{"compound": "amorphous Al–Si–La–O–N (22.4 at.% Al, 12.2 at.% Si, 6.1 at.% La, 43.9 at.% O and 15.4 at.% N)", "method": "r2SCAN+rVV10", "remark": "a learned potential made the glass", "mean Born charge of Al [e]": 2.69, "mean Born charge of La [e]": 3.98, "mean Born charge of N [e]": -2.30, "mean Born charge of O [e]": -1.99, "mean Born charge of Si [e]": 3.10}